Computed values

sX-LDA predicts that the (001) surface of MgCuP (P4/nmm) (12.2 Å film) has an IP of 3.56 eV.
HISS gives Ti2VMoC4 (R3m) a DOS near EF (about ±0.4 eV) of 0.301 states/eV per atom.
r2SCAN predicts that the (010) surface of LiFeAl2O6 (C2/m) (12.6 Å film) (remark: not the ground state) has an IP of 6.53 eV.
PBEsol gives the (112̄0) facet of Ti₄AlSiC₂ (P6̄m2, no. 187) (film thickness 7.6 Å) a DOS near EF (about ±0.2 eV) of 0.604 states/eV per atom.
rev-vdW-DF2 gives Sb substituting for Ge in GeClBr (Pmn2₁, no. 31) (1 of 8 replaced) (remark: doubtful: it relaxed to a cell whose proportions differ from the given one's by over 8%) an energy of substitution of 1.35 eV.
PBEsol predicts that the (100) facet of Ir₈Rh (I4/mmm, no. 139) (film thickness 16.2 Å) has a WF of 5.04 eV.
PET-OMat-S (machine-learned potential) gives CaMgBi (I4/mmm, no. 139) a volume per atom of 28.7 Å³ per atom.
HISS predicts that Mo substituting for Ta in L12 TaCo3 (Pm-3m) (1 in 8) has a DOS near EF (about ±0.4 eV) of 0.375 states/eV per atom.
MACE-MPA-0 (machine-learned potential) predicts that BaSr₂Fe₂SnO₉ (P3̄m1, no. 164) (remark: doubtful: the cell and its end members may not have kept one structure) has a ΔH_mix relative to Sr₃Fe₂SnO₉ (P3̄m1) and Ba₃Fe₂SnO₉ (P3̄m1) of 5.112 meV/atom.
PBEsol predicts that Zn substituting for Pt in Rh₇Pt (Fm3̄m, no. 225) (1 of 4 replaced) has a DOS near EF (about ±0.4 eV) of 1.362 states/eV per atom.
PET-OMat-S (machine-learned potential) predicts that ScHfCo2 (P4/mmm) has a single-crystal elastic constant C44 of 58.11 GPa, an isotropic Poisson ratio (VRH) of 0.293, a longitudinal wave speed cL in a polycrystal of 4.746 km/s, an aggregate shear-wave velocity VS of 2.568 km/s and a Debye temperature ΘD from the average sound velocity of 341.5 K.
rMS-RPBEl gives Ge substituting for C (next to 3 Ta and 3 V) in Ta₃V₂C₅ (C2/m, no. 12) (1 of 15 replaced) (remark: doubtful: it includes the strain energy of another functional's geometry) an energy of substitution of 2.63 eV.